First-principles data

Compound; Symmetry; Method; Magnetic moment per atom [Bohr magnetons per atom]
CoSbTe; P2₁/c, #14; DFT-r2SCAN; 0.0